First-principles data

| Formula | Space group | Case | Functional | Remark | Result |
|---|---|---|---|---|---|
| amorphous SiO2 with 4.1 Si-CH3 per nm² | - | etch step (*O)2Si(CH3)2 + HF(g) + HF(g) → (*O)SiF(CH3)2 + *OH + HF(g) (HF breaking the Si-O back bond, with a second HF as the proton's relay), at the Si that starts bonded to O at 1.64, O at 1.65, C at 1.84 and C at 1.85 Å, whose 1.65 Å bond breaks, 1.45 nm² cell | RPBE//r2SCAN+rVV10 | r2SCAN+rVV10 missed its lab check on barriers; may include the release of crowding strain; one patch of a glass that a learned potential made; one site of one small amorphous model | activation barrier (from the adsorbed state) 1.24 eV; transition-state energy (relative to the separated reactants) 0.83 eV; reverse barrier (from the adsorbed products) 1.16 eV; overall barrier (largest rise from any state to a later one, desorption included) 1.29 eV |
| low-density non-crystalline InGaZnO4 (mass density 4.75 g/cm³) | - | O atom (bonded to 4 Zn; 3.72 Å from the defect) at an O vacancy holding one H (charge +1; as H on metal; the missing O was bonded to 1 In and 3 Zn; nearest metals Zn at 1.9 Å, In at 1.9 Å, Zn at 2.0 Å, Zn at 3.1 Å and Zn at 3.2 Å) | LAK on r2SCAN geometries | such values missed their lab check; a learned potential made the glass | quadrupole coupling C_Q of ¹⁷O -2.65 MHz |
| *MoO2Br2 → *MoOBr2 + *O on Mo(110) predosed with oxygen to 10.7 atoms nm⁻² | - | 1.12 nm² surface supercell | harmonic transition-state theory on RPBE//rev-vdW-DF2 | the layer has a lower arrangement that the search missed; the saddle has no imaginary mode on a rigid slab; the layer rearranges into a higher form than its reference, and a lower one may exist; an earlier saddle may be higher; may be too fast, as any rise to the separated fragments isn't counted | log10 of the reaction probability per collision from the gas (300 °C, if the layer doesn't block it) -7.6 |
| beta-trisilicon tetranitride | P6_3/m, No. 176 | Ge_N, 3-fold Si-coordinated N site, mean distance 1.74 Å, total magnetic moment 1 μB for q = -2 and 0 μB for q = -3 | DD-r2SCAN + one-dimensional multiphonon theory with HSE06 coupling | it has rearranged away from the named sites; one charge is never the lowest (negative U); the repulsion is overstated; such values missed their lab check badly, and real capture can be far faster | direct multiphonon capture cross-section at 300 K (electron capture at charge -2) 1.5e-19 cm² |
| ruthenium metal (Ru) | P6_3/mmc, No. 194 | atomic hydrogen adsorbed on the (0001) surface, unreconstructed, with the A step (close-packed, with a square microfacet), on the vicinal (01-19) surface with terraces 10.5 Å wide on average, between A and B steps in turn, one H per 8.1 Å of step, with H at the step, in an hcp hollow, bonded to 2 Ru of the step's foot and 1 Ru of the terrace | PBEsol | - | height above the unrelaxed step edge -1.08 Å; offset from the unrelaxed step edge towards the lower terrace 2.38 Å; shortest H-Ru distance 1.88 Å |
| 2×1-reconstructed (100) face of silicon with one hydrogen atom chemisorbed on every dimer atom | - | band of the twist of CH2 bonded to C and N (one mode per cell) at the reacting site after the step Si-H* + Hf(NEtMe)4 → Si-NEtMe* + HfH(NEtMe)3, 1.2 nm² supercell | PBEsol | not checked against measurements; the product may have lower forms; rough, from few k-points | infrared intensity (per cell, summed over both in-plane directions) 13 km/mol |
| free-standing slab model of the (011) surface of polar orthorhombic Pmn2_1 HfO2 containing 2 cation layers | - | Miller indices based on a 3.4 × 5.1 × 3.8 Å unit cell, unpassivated, surfaces named according to the polarization before relaxation | r2SCAN+rVV10 | not checked against measurements; the film left that phase as it relaxed, and what it became depends on the search | mean bond length of O bound to 2 cations (at the polarization's negative face) 1.97 Å; mean Bader charge of O bound to 2 cations (at the polarization's negative face) -1.22 e; mean bond length of O bound to 3 cations (at the polarization's negative face) 2.14 Å; mean Bader charge of O bound to 3 cations (at the polarization's negative face) -1.34 e; mean bond length of O bound to 4 cations (at the polarization's negative face) 2.19 Å; mean Bader charge of O bound to 4 cations (at the polarization's negative face) -1.35 e |
| bare Cu(111) surface | - | reaction [C2H3O2]* + HfCl4 → Cl* + [C2H3O2]HfCl3* at a full inhibitor layer of acetic acid (bound by AcOH → C2H3O2* + ½ H2; 6.7 per nm²), less one molecule per cell,, cell footprint 1.48 nm², gas pressure set to 10 Pa | transition-state theory on rev-vdW-DF2//r2SCAN+rVV10 | not checked against measurements; a higher saddle may lie on the way; from a constrained structure, not a true saddle; the product can fall back, so it assumes a further step that takes 1 s; with estimated vibrations | log10 of the net rate per site in s⁻¹, ignoring competing reactions (150 °C) -3.6; log10 of the net rate per site in s⁻¹, ignoring competing reactions (250 °C) -2.9; log10 of the net rate per site in s⁻¹, ignoring competing reactions (350 °C) -2.5 |
| cobalt disilicide (CoSi2) | Fm-3m, No. 225 | freestanding 1.84 nm thick membrane with (111) surface orientation, made, [1-21] transport at 300 K, 18 atomic layers, two Si-terminated surfaces with an as-cut outer Si–Co interlayer distance of 0.77 Å | r2SCAN | not checked against measurements | ballistic conductance per width 19.3 G₀/nm; ballistic conductance per cross-sectional area 0.813 ×10¹⁵ S/m²; ratio to the bulk's ballistic conductance per area 1.00; ratio to the bulk's conductivity (at the same constant relaxation time) 0.776 |